First-principles data

[r²SCAN] KGeTaS5 (space group P-1): number of 3p electrons per potassium atom in filled states = 6.0, potassium 3p band centre (filled states only, valence band top at zero) = -13.00 eV, number of 4s electrons per germanium atom in filled states = 1.2, germanium 4s band centre (filled states only, valence band top at zero) = -9.61 eV, number of 4p electrons per germanium atom in filled states = 2.2, number of 5d electrons per tantalum atom in filled states = 3.5
[r²SCAN+U] Na2CuV2O4F6·2H2O (space group P2_1/c): number of 1s electrons per hydrogen atom in filled states = 0.3, hydrogen 1s band centre (filled states only, valence band top at zero) = -7.20 eV, number of 2p electrons per fluorine atom in filled states = 5.6, fluorine 2p band centre (filled states only, valence band top at zero) = -3.26 eV
[r²SCAN+rVV10] SbTe (space group P-3m1): number of 5s electrons per antimony atom in filled states = 1.9, Sb 5s-band center vs. E_F (occupied states) = -9.40 eV, number of 5p electrons per antimony atom in filled states = 2.9, Sb 5p-band center vs. E_F (occupied states) = -3.95 eV, number of 5s electrons per tellurium atom in filled states = 1.9, Te 5s-band center vs. E_F (occupied states) = -11.70 eV
[r²SCAN+rVV10] TlHg2AlCl4 (space group P1): number of 6s electrons per thallium atom in filled states = 2.0, thallium 6s band centre (filled states only, valence band top at zero) = -5.07 eV, number of 6p electrons per thallium atom in filled states = 0.9, number of 5d electrons per mercury atom in filled states = 10, mercury 5d band centre (filled states only, valence band top at zero) = -5.67 eV, number of 3p electrons per aluminum atom in filled states = 1.5
[r²SCAN+U] SrBiCoRuO6 (space group Pc): number of 4d electrons per ruthenium atom in filled states = 5.6, ruthenium 4d band centre (filled states only, valence band top at zero) = -4.18 eV, number of 2p electrons per oxygen atom in filled states = 5.0, oxygen 2p band centre (filled states only, valence band top at zero) = -3.15 eV
[r²SCAN] Mg4Rh2AlSi (space group P-6m2): number of 4d electrons per rhodium atom in filled states = 8.7, Rh 4d-band center vs. E_F (occupied states) = -2.68 eV, number of 3p electrons per aluminum atom in filled states = 2.7, Al 3p-band center vs. E_F (occupied states) = -2.87 eV, number of 3p electrons per silicon atom in filled states = 3.5, Si 3p-band center vs. E_F (occupied states) = -3.22 eV
[r²SCAN] LaMgB3O7 (space group Cmme): number of 5d electrons per lanthanum atom in filled states = 1.1, lanthanum 5d band centre (filled states only, valence band top at zero) = -2.75 eV, number of 4f electrons per lanthanum atom in filled states = 0.2, lanthanum 4f band centre (filled states only, valence band top at zero) = -1.65 eV, number of 2p electrons per boron atom in filled states = 1.0, boron 2p band centre (filled states only, valence band top at zero) = -5.16 eV
[r²SCAN+rVV10] TlBa2YS5 (space group Cmc2_1): number of 6s electrons per thallium atom in filled states = 1.2, thallium 6s band centre (filled states only, valence band top at zero) = -6.34 eV, number of 6p electrons per thallium atom in filled states = 1.5, number of 5p electrons per barium atom in filled states = 6.0, barium 5p band centre (filled states only, valence band top at zero) = -11.62 eV, number of 4d electrons per yttrium atom in filled states = 1.8
[r²SCAN+rVV10] Tl2U2HfTe6 (space group C2/m): number of 5d electrons per hafnium atom in filled states = 2.7, number of 5s electrons per tellurium atom in filled states = 1.7, Te 5s-band center vs. E_F (occupied states) = -11.49 eV, number of 5p electrons per tellurium atom in filled states = 4.4, Te 5p-band center vs. E_F (occupied states) = -3.03 eV
[r²SCAN+rVV10] LaSb3 (space group C2/m): number of 5p electrons per antimony atom in filled states = 3.3, Sb 5p-band center vs. E_F (occupied states) = -3.01 eV
[r²SCAN] CsNbN2 (space group Fd-3m): number of 5p electrons per cesium atom in filled states = 5.9, cesium 5p band centre (filled states only, valence band top at zero) = -8.92 eV, number of 4d electrons per niobium atom in filled states = 3.0, niobium 4d band centre (filled states only, valence band top at zero) = -3.08 eV, number of 2p electrons per nitrogen atom in filled states = 4.2, nitrogen 2p band centre (filled states only, valence band top at zero) = -2.12 eV
[r²SCAN+rVV10] chalcopyrite cadmium tin diarsenide: number of 4d electrons per cadmium atom in filled states = 10, Cd 4d-band center vs. E_F (occupied states) = -8.59 eV, number of 5s electrons per tin atom in filled states = 1.3, Sn 5s-band center vs. E_F (occupied states) = -8.15 eV, number of 5p electrons per tin atom in filled states = 2.2, number of 4s electrons per arsenic atom in filled states = 1.7
[r²SCAN] Mg3Pd2PtIn3 (space group P-62m): number of 5p electrons per indium atom in filled states = 2.6, In 5p-band center vs. E_F (occupied states) = -3.13 eV
[r²SCAN] Ni5Pt6As (space group Immm): number of 3d electrons per nickel atom in filled states = 8.7, Ni 3d-band center vs. E_F (occupied states) = -1.98 eV, number of 5d electrons per platinum atom in filled states = 9.0, Pt 5d-band center vs. E_F (occupied states) = -3.76 eV, number of 4s electrons per arsenic atom in filled states = 1.7, As 4s-band center vs. E_F (occupied states) = -11.97 eV
[r²SCAN] La5PtIn2 (space group Pbam): number of 5d electrons per lanthanum atom in filled states = 2.1, La 5d-band center vs. E_F (occupied states) = -1.51 eV, number of 4f electrons per lanthanum atom in filled states = 0.1, La 4f-band center vs. E_F (occupied states) = -1.36 eV, number of 5d electrons per platinum atom in filled states = 8.8, Pt 5d-band center vs. E_F (occupied states) = -3.80 eV
[r²SCAN+U] Ca2CrO4 (space group Pna2_1): number of 3d electrons per chromium atom in filled states = 4.0, chromium 3d band centre (filled states only, valence band top at zero) = -3.68 eV, number of 2p electrons per oxygen atom in filled states = 5.1, oxygen 2p band centre (filled states only, valence band top at zero) = -3.52 eV
[r²SCAN] Y3Co4Ge4 (space group I-43m): number of 4d electrons per yttrium atom in filled states = 2.1, Y 4d-band center vs. E_F (occupied states) = -2.79 eV, number of 3d electrons per cobalt atom in filled states = 7.9, Co 3d-band center vs. E_F (occupied states) = -2.12 eV, number of 4s electrons per germanium atom in filled states = 1.4, Ge 4s-band center vs. E_F (occupied states) = -9.40 eV
[r²SCAN] Ta5Al2Sn (space group Fmmm): number of 5d electrons per tantalum atom in filled states = 4.1, Ta 5d-band center vs. E_F (occupied states) = -2.12 eV, number of 3p electrons per aluminum atom in filled states = 2.4, Al 3p-band center vs. E_F (occupied states) = -3.10 eV, number of 5s electrons per tin atom in filled states = 1.2, Sn 5s-band center vs. E_F (occupied states) = -8.63 eV
[r²SCAN] LaRh3Ge2 (space group P6/mmm): number of 4s electrons per germanium atom in filled states = 1.3, Ge 4s-band center vs. E_F (occupied states) = -9.66 eV, number of 4p electrons per germanium atom in filled states = 2.7, Ge 4p-band center vs. E_F (occupied states) = -3.97 eV
[r²SCAN] RhCu5 (space group Cmmm): number of 4d electrons per rhodium atom in filled states = 8.7, Rh 4d-band center vs. E_F (occupied states) = -2.18 eV, number of 3d electrons per copper atom in filled states = 9.8, Cu 3d-band center vs. E_F (occupied states) = -2.76 eV
[r²SCAN+rVV10] Rb2OsI2Br4 (space group Fmmm): number of 4p electrons per bromine atom in filled states = 5.4, bromine 4p band centre (filled states only, valence band top at zero) = -2.89 eV
[r²SCAN+rVV10] C15H17N3O4 (space group P-1): number of 2p electrons per nitrogen atom in filled states = 3.9, nitrogen 2p band centre (filled states only, valence band top at zero) = -4.50 eV
[r²SCAN] Rb5NbO4F2 (space group Amm2): number of 2p electrons per fluorine atom in filled states = 5.9, fluorine 2p band centre (filled states only, valence band top at zero) = -1.70 eV
[r²SCAN] Sc2HfTiP4 (space group P2/m): number of 3d electrons per scandium atom in filled states = 1.9, Sc 3d-band center vs. E_F (occupied states) = -3.26 eV, number of 5d electrons per hafnium atom in filled states = 3.0, number of 3d electrons per titanium atom in filled states = 2.8, Ti 3d-band center vs. E_F (occupied states) = -2.82 eV, number of 3p electrons per phosphorus atom in filled states = 4.0
[r²SCAN] ZrRh (space group Pnma): number of 4d electrons per zirconium atom in filled states = 2.9, Zr 4d-band center vs. E_F (occupied states) = -2.64 eV, number of 4d electrons per rhodium atom in filled states = 8.3, Rh 4d-band center vs. E_F (occupied states) = -3.00 eV
[r²SCAN+U] Ra2MnPuO6 (space group Fm-3m): number of 2p electrons per oxygen atom in filled states = 5.0, oxygen 2p band centre (filled states only, valence band top at zero) = -2.59 eV
[r²SCAN+rVV10] InSnSe3 (space group P-31m): number of 4p electrons per selenium atom in filled states = 4.4, selenium 4p band centre (filled states only, valence band top at zero) = -2.39 eV
[r²SCAN] La6Ru2N (space group P2_1/c): number of 5d electrons per lanthanum atom in filled states = 2.0, La 5d-band center vs. E_F (occupied states) = -1.74 eV, number of 4f electrons per lanthanum atom in filled states = 0.2, La 4f-band center vs. E_F (occupied states) = -1.73 eV, number of 4d electrons per ruthenium atom in filled states = 7.4, Ru 4d-band center vs. E_F (occupied states) = -2.03 eV
[r²SCAN] Pt5CuZn4 (space group P4/mmm): number of 5d electrons per platinum atom in filled states = 9.3, Pt 5d-band center vs. E_F (occupied states) = -3.26 eV, number of 3d electrons per copper atom in filled states = 9.7, Cu 3d-band center vs. E_F (occupied states) = -2.31 eV, number of 3d electrons per zinc atom in filled states = 10, Zn 3d-band center vs. E_F (occupied states) = -7.34 eV
[r²SCAN+rVV10] C12H12N2O3S (space group P-1): number of 2p electrons per carbon atom in filled states = 2.8, carbon 2p band centre (filled states only, valence band top at zero) = -5.49 eV, number of 1s electrons per hydrogen atom in filled states = 0.7, hydrogen 1s band centre (filled states only, valence band top at zero) = -5.89 eV, number of 2p electrons per oxygen atom in filled states = 4.3, oxygen 2p band centre (filled states only, valence band top at zero) = -4.93 eV
[r²SCAN] Cu3V4S8 (space group Cm): number of 3d electrons per copper atom in filled states = 9.6, Cu 3d-band center vs. E_F (occupied states) = -2.51 eV, number of 3d electrons per vanadium atom in filled states = 3.7, V 3d-band center vs. E_F (occupied states) = -2.26 eV, number of 3p electrons per sulfur atom in filled states = 4.7, S 3p-band center vs. E_F (occupied states) = -3.91 eV
[r²SCAN] Ta3NbAu (space group P-1): number of 5d electrons per tantalum atom in filled states = 4.0, Ta 5d-band center vs. E_F (occupied states) = -1.97 eV, number of 4d electrons per niobium atom in filled states = 4.3, Nb 4d-band center vs. E_F (occupied states) = -1.98 eV, number of 5d electrons per gold atom in filled states = 9.4, Au 5d-band center vs. E_F (occupied states) = -5.58 eV